Calculated properties

We ran HSE06 + spin-orbit coupling on n-type conduction in paraelectric LN and found that its Seebeck coefficient at 300 K (doping 1e+18 per cm³) is -622 μV/K, its Seebeck coefficient at 300 K (doping 1e+19 per cm³) is -424 μV/K, its Seebeck coefficient at 300 K (doping 1e+20 per cm³) is -235 μV/K and its Seebeck coefficient at 300 K (doping 1e+21 per cm³) is -85 μV/K.
When Er₃O₂F₅ [Pnma, no. 62] is calculated with r²SCAN, the vibrational free energy (50 K) is 53 meV/atom, the vibrational free energy (100 K) is 50 meV/atom, the vibrational free energy (200 K) is 39 meV/atom, the vibrational free energy (298 K) is 19 meV/atom, the vibrational free energy (600 K) is -82 meV/atom and the vibrational free energy (1000 K) is -273 meV/atom.
We ran r²SCAN on simmonsite Na₂LiAlF₆ (remark: without LO-TO splitting) and found that its top optical phonon is 642 cm-1.
When n-type conduction in MgZn₂TeO₆ [C2/c, no. 15] is calculated with r²SCAN + spin-orbit coupling, the Seebeck coefficient at 600 K (doping 1e+18 per cm³) is -438 μV/K, the Seebeck coefficient at 600 K (doping 1e+19 per cm³) is -245 μV/K and the Seebeck coefficient at 600 K (doping 1e+20 per cm³) is -89 μV/K.
We ran r²SCAN on Dy₃S₂Cl₅ [Pnma, no. 62] and found that its mean on site force constant (Dy) is 134 N/m, its mean on site force constant (S) is 130 N/m and its mean on site force constant (Cl) is 68 N/m.
We ran r²SCAN on Na₃FeS₃ [P2₁/c, no. 14] (at 300 K) and found that its lattice thermal conductivity (a) is 0.87 W/(m K), its lattice thermal conductivity (b) is 0.91 W/(m K) and its lattice thermal conductivity (c) is 0.83 W/(m K).
When Cu₂B₂SeS₃ [C2, no. 5] (at 600 K) is calculated with r²SCAN, the lattice thermal conductivity (a) is 4.4 W/(m K), the lattice thermal conductivity (b) is 3.6 W/(m K) and the lattice thermal conductivity (c) is 4.3 W/(m K).
We ran HSE06 + spin-orbit coupling on n-type conduction in rubidium hexafluorobismuthate (RbBiF₆) [R3̄, no. 148] and found that its Seebeck coefficient at 900 K (doping 1e+18 per cm³) is -656 μV/K, its Seebeck coefficient at 900 K (doping 1e+19 per cm³) is -458 μV/K, its Seebeck coefficient at 900 K (doping 1e+20 per cm³) is -264 μV/K and its Seebeck coefficient at 900 K (doping 1e+21 per cm³) is -94 μV/K.
We ran r²SCAN+rVV10 on GaSiPS [P3m1, no. 156] (at 300 K) and found that its lattice thermal conductivity (a) is 60 W/(m K), its lattice thermal conductivity (b) is 60 W/(m K) and its lattice thermal conductivity (c) is 2.9 W/(m K).
We ran PBEsol on HSE06 bands + spin-orbit coupling on p-type carriers in silver aluminium telluride (AgAlTe₂) [I4̄2d, no. 122] and found that its highest phonon energy is 41 meV.
We ran r²SCAN on LiSrPO4 [P61] (at 600 K) and found that its lattice thermal conductivity is 1.2 W/(m K), its isotopically pure lattice thermal conductivity is 1.2 W/(m K), its lattice thermal conductivity in 100 nm grains is 1.1 W/(m K), its lattice thermal diffusivity is 0.40 mm²/s, its isochoric heat capacity is 2.87 MJ/(m³ K) and its heat capacity weighted anharmonic linewidth percent of frequency is 6.7.
When NiCo₅S₈ [F4̄3m, no. 216] (at 300 K) is calculated with r²SCAN, the median free path (heat carriers) is 85 nm, the median speed (heat carriers) is 3.2 km/s and the median lifetime (heat carriers) is 23 ps.
We ran HSE06 + spin-orbit coupling on n-type conduction in Zn₂ScSbO₆ [R3, no. 146] and found that its Seebeck coefficient at 900 K (doping 1e+18 per cm³) is -500 μV/K, its Seebeck coefficient at 900 K (doping 1e+19 per cm³) is -305 μV/K and its Seebeck coefficient at 900 K (doping 1e+20 per cm³) is -130 μV/K.
We ran r²SCAN on CaB₂C₂ [I4/mcm, no. 140] and found that its rms displacement along one axis at 0 K (Ca) is 0.046 Å, its rms displacement along one axis at 0 K (B) is 0.052 Å and its rms displacement along one axis at 0 K (C) is 0.054 Å.
We ran r²SCAN on layered perovskite K₂MgF₄ and found that its mean phonon frequency (K) is 140 cm-1, its mean phonon frequency (Mg) is 362 cm-1 and its mean phonon frequency (F) is 256 cm-1.
When CuInGeSe4 [I-4] is calculated with r²SCAN+rVV10 and r²SCAN, the elastic constant (C11) is 58.5 GPa, the elastic constant (C12) is 23.4 GPa, the elastic constant (C13) is 35.8 GPa, the elastic constant (C33) is 57.6 GPa, the elastic constant (C44) is 31.6 GPa and the elastic constant (C66) is 22.6 GPa.
We ran r²SCAN on BiMg₂ScO₆ [R3, no. 146] and found that its elastic constant (C11) is 277 GPa, its elastic constant (C12) is 111 GPa, its elastic constant (C13) is 91.2 GPa, its elastic constant (C33) is 243 GPa, its elastic constant (C44) is 89.4 GPa and its elastic constant (C14) is 2.7 GPa.
We ran r²SCAN+rVV10 on AgIn5S8 [P-42m] and found that its vibrational free energy (50 K) is 34 meV/atom, its vibrational free energy (100 K) is 29 meV/atom, its vibrational free energy (200 K) is 8 meV/atom, its vibrational free energy (298 K) is -23 meV/atom, its vibrational free energy (600 K) is -160 meV/atom and its vibrational free energy (1000 K) is -400 meV/atom.
When SrLaCoO4 [I4mm] is calculated with r²SCAN+U, the volume is 13 Å³/atom.
We ran r²SCAN on Tb(OH)₂Cl [P2₁/m, no. 11] and found that its electron Frohlich coupling is 3.64, its electron polaron binding is 175 meV, its electron polaron mass is 2.4 m_e, its hole Frohlich coupling is 4.81, its hole polaron binding is 236 meV and its mean longitudinal polar phonon is 45 meV.
We ran r²SCAN + spin-orbit coupling on p-type carriers in Cu₂CdSiSe₄ [Pmn2₁, no. 31] (remark: The undoped crystal's own electrons and holes change the coefficient by 10 μV/K or more up to 10¹⁸ per cm³ at 900 K, and the second set's often at heavier doping and lower temperature too. Those values hang on the gap, and on giving electrons and holes the same relaxation time. r2SCAN usually makes a gap too narrow. HSE06 gives these bands a gap of 1.53 eV) and found that its Seebeck coefficient at 300 K (doping 1e+18 per cm³) is 483 μV/K, its Seebeck coefficient at 300 K (doping 1e+19 per cm³) is 291 μV/K, its Seebeck coefficient at 300 K (doping 1e+20 per cm³) is 139 μV/K and its Seebeck coefficient at 300 K (doping 1e+21 per cm³) is 68 μV/K.
We ran r²SCAN + spin-orbit coupling on electrons in Ba2BiAlO6 [Fm-3m] (remark: The undoped crystal's own electrons and holes change the coefficient by 10 μV/K or more up to 10¹⁸ per cm³ at 600 K and up to 10¹⁹ at 900 K, and the second set's often at heavier doping and lower temperature too. Those values hang on the gap, and on giving electrons and holes the same relaxation time. r2SCAN usually makes a gap too narrow. HSE06 gives these bands a gap of 1.24 eV) and found that its highest power factor over relaxation time (300 K) is 1.4 ×10¹⁰ W/(m K² s), its highest power factor over relaxation time (600 K) is 4.0 ×10¹⁰ W/(m K² s) and its highest power factor over relaxation time (900 K) is 7.1 ×10¹⁰ W/(m K² s).
When KBiSe₂ [R3̄m, no. 166] is calculated with r²SCAN + spin-orbit coupling (remark: The undoped crystal's own electrons and holes change the coefficient by 10 μV/K or more up to 10¹⁹ per cm³ at 900 K, and the second set's often at heavier doping and lower temperature too. Those values, of which some even have their sign reversed, hang on the gap, and on giving electrons and holes the same relaxation time. r2SCAN usually makes a gap too narrow. HSE06 gives these bands a gap of 1.17 eV), the undoped Seebeck coefficient (a, 600 K) is -515 μV/K, the undoped Seebeck coefficient (a, 900 K) is -332 μV/K, the undoped Seebeck coefficient (c, 600 K) is -520 μV/K and the undoped Seebeck coefficient (c, 900 K) is -274 μV/K.
We ran HSE on Ba₂AlGeP [P2₁/m, no. 11] and found that its electronic permittivity is 12.2, its refractive index is 3.49, its birefringence is 0.941, its reflectance below the gap is 0.308 and its electronic polarisability is 30.5 Å³ per formula unit.
When ordered Ba₀.₈Ca₀.₂Se [R3̄m, no. 166] (at 300 K) is calculated with r²SCAN+rVV10, the median free path (heat carriers) is 22 nm, the median speed (heat carriers) is 1.7 km/s and the median lifetime (heat carriers) is 14 ps.
When Al₂GeO [I4̄2d, no. 122] is calculated with r²SCAN + spin-orbit coupling (remark: The undoped crystal's own electrons and holes change the coefficient by 10 μV/K or more up to 10²⁰ per cm³ at 300 K, up to 10²¹ at 600 K and up to 10²¹ at 900 K, and the second set's often at heavier doping and lower temperature too. Those values hang on the overlap, and on giving electrons and holes the same relaxation time. r2SCAN can close a real gap. HSE06 gives these bands no gap), the undoped carriers of each sign (300 K) is 2e+20 per cm³, the undoped carriers of each sign (600 K) is 2.3e+20 per cm³ and the undoped carriers of each sign (900 K) is 2.7e+20 per cm³.
We ran r²SCAN on rhombohedral potassium niobium oxide and found that its elastic constant (C11) is 235 GPa, its elastic constant (C12) is 88.7 GPa, its elastic constant (C13) is 62.3 GPa, its elastic constant (C33) is 232 GPa, its elastic constant (C44) is 32.1 GPa and its elastic constant (C14) is -35.2 GPa.
When indium tellurate (In₂TeO₆) [P321, no. 150] is calculated with r²SCAN (remark: signs depend on the cell's orientation), the electrons' part of the Pockels coefficient (r41) is 0.00 pm/V and the electrons' part of the Pockels coefficient (r11) is 0.07 pm/V.
We ran r²SCAN+U and HSE06 on PbNi(SeO₃)₂ [Cmc2₁, no. 36] and found that its strongest infrared line is 700 cm-1, its strongest infrared line's intensity is 1022 km/mol, its total infrared intensity is 5850 km/mol and its highest polar longitudinal frequency is 821 cm-1.
We ran r²SCAN on TiSn₇O₁₆ [Immm, no. 71] (at 600 K) and found that its median free path (heat carriers) is 30 nm, its median speed (heat carriers) is 3.6 km/s and its median lifetime (heat carriers) is 8.1 ps.
When Sc₂RuSi₂ [C2/m, no. 12] is calculated with r²SCAN (remark: without LO-TO splitting), the top optical phonon is 421 cm-1.
We ran r²SCAN + spin-orbit coupling on p-type carriers in BiRhS [P2₁3, no. 198] (remark: The undoped crystal's own electrons and holes change the coefficient by 10 μV/K or more up to 10¹⁹ per cm³ at 600 K and up to 10²⁰ at 900 K, and the second set's often at heavier doping and lower temperature too. Those values hang on the gap, and on giving electrons and holes the same relaxation time. r2SCAN usually makes a gap too narrow. HSE06 gives these bands a gap of 0.74 eV) and found that its Seebeck coefficient at 600 K (doping 1e+18 per cm³) is 243 μV/K, its Seebeck coefficient at 600 K (doping 1e+19 per cm³) is 390 μV/K, its Seebeck coefficient at 600 K (doping 1e+20 per cm³) is 246 μV/K and its Seebeck coefficient at 600 K (doping 1e+21 per cm³) is 90 μV/K.